DFT results

silicon vacancy near the interface of SiO2 with the (001) surface of relaxed Si0.5Ge0.5, 3.3 angstroms inside the Si0.5Ge0.5 from interface 2, at a site with 2 Ge and 2 Si bonds / HISS (remark: one site in one model; shallow levels aren't counted; a nearby site is lower; a lower state of another sort isn't counted; includes a wider rearrangement of the stack) / stable charge with the Fermi level at the VBM of Si0.5Ge0.5: 0.00 e / stable charge with the Fermi level at the CBM of Si0.5Ge0.5: -2 e
vacant Ge site near the interface between a pseudomorphic Si0.5Ge0.5 layer and its Si(001) substrate, Si0.5Ge0.5 side of interface 1, d = 3.5 Å / HSE06 (remark: one site in one model; shallow levels aren't counted; a nearby site is lower; a lower state of another sort isn't counted) / stable charge with the Fermi level at the VBM of Si0.5Ge0.5: 0.00 e / stable charge with the Fermi level at the CBM of Si0.5Ge0.5: -2 e